First-principles data

## Zr2SiGe (space group P21/m), (010) surface, 5.8 Å film
PBE results
E_vac − EF: 3.7 eV